DFT results

Q: What does r2SCAN give for rhombohedral titanium monoxide (TiO) in R-3, rhombohedral?
A: The formation energy from the elements is -2.72 eV per atom.
Measurements on TiO (phase not stated) find a formation enthalpy of -520 kJ/mol, or -2.7 eV/atom (298 K).

Task: estimate the r2SCAN result for orthorhombic BaTiN2 in Pbca, orthorhombic.
Answer: formation energy from the elements -1.49 eV per atom

Task: estimate the r2SCAN result for LiMgAlO3 in P3112.
Answer: formation energy from the elements -2.92 eV per atom

Task: estimate the r2SCAN result for triclinic InSi18As6 in P1, triclinic.
Answer: formation energy from the elements -0.01 eV per atom

Q: What does r2SCAN give for Ta2GaC MAX phase in P63/mmc, hexagonal?
A: The formation energy from the elements is -0.58 eV per atom.

Q: What does r²SCAN+U give for rhombohedral Y3TiO6 in R-3, rhombohedral?
A: The formation energy from the elements is -3.77 eV per atom.

Q: What does HSE06+D3 give for rhombohedral Ca2Hg5Cd5O10(OH)2Cl2 in R3m, rhombohedral?
A: The formation energy from the elements is -1.15 eV per atom.

Task: estimate the HSE06 result for orthorhombic barium zinc oxysulfide (BaZnOS) in Cmcm, orthorhombic.
Answer: formation energy from the elements -1.93 eV per atom

Task: estimate the r2SCAN result for tetragonal NaY2Au4 in I4/mmm, tetragonal.
Answer: formation energy from the elements -0.73 eV per atom

Q: What does r²SCAN+rVV10 give for hexagonal In2PbP2 in P63/mmc, hexagonal?
A: The formation energy from the elements is -0.16 eV per atom.

Task: estimate the r²SCANh result for monoclinic Mg23Cd7AuGaO32 in Cm, monoclinic.
Answer: formation energy from the elements -2.38 eV per atom

Q: What does r2SCAN give for monoclinic Mg21Al2O24 in C2/m, monoclinic?
A: The formation energy from the elements is -2.96 eV per atom.

Task: estimate the rev-vdW-DF2 result for rhombohedral Ge3As2Te6 in R-3m, rhombohedral.
Answer: formation energy from the elements -0.05 eV per atom

Q: What does r2SCAN give for orthorhombic ScCo2Si in Cmcm, orthorhombic?
A: The formation energy from the elements is -0.51 eV per atom.

Q: What does r²SCAN+rVV10 give for rhombohedral Cs2Nd2Se3S in R-3m, rhombohedral?
A: The formation energy from the elements is -2.05 eV per atom.

Q: What does r²SCAN+rVV10 give for cubic Sr8ON4 in F-43m, cubic?
A: The formation energy from the elements is -1.02 eV per atom.

Task: estimate the r2SCAN result for triclinic lanthanum disilicate (La2Si2O7) in P-1, triclinic.
Answer: formation energy from the elements -3.43 eV per atom

Task: estimate the r2SCAN result for rhombohedral Ca4IrO6 in R-3c, rhombohedral.
Answer: formation energy from the elements -2.61 eV per atom

Task: estimate the r2SCAN result for Li2Ba2(O2)3 in P-1.
Answer: formation energy from the elements -1.80 eV per atom

Q: What does r2SCAN give for trigonal ScHf2Ti6N9 in P-31m, trigonal?
A: The formation energy from the elements is -1.95 eV per atom.

Task: estimate the r²SCAN+rVV10 result for rhombohedral BaPtAl in R-3m, rhombohedral.
Answer: formation energy from the elements -0.72 eV per atom

Task: estimate the r²SCAN+U result for monoclinic TlAl7Cr7GeSb8O48 in C2, monoclinic.
Answer: formation energy from the elements -2.17 eV per atom

Q: What does r2SCAN give for rhombohedral Ag13Sb12O37 in R3, rhombohedral?
A: The formation energy from the elements is -1.08 eV per atom.

Q: What does HSE06+D3 give for monoclinic Bi7Cu8Ga(P2Se6)8 in C2, monoclinic?
A: The formation energy from the elements is -0.22 eV per atom.